Computed values

At the HSE06 level, C7H10O5 [P21, #4] shows a computed band gap of 5.96 eV.
At the HSE06 level, Rh4Pt4Sn [I4/mmm, #139] shows a computed band gap of 0.00 eV.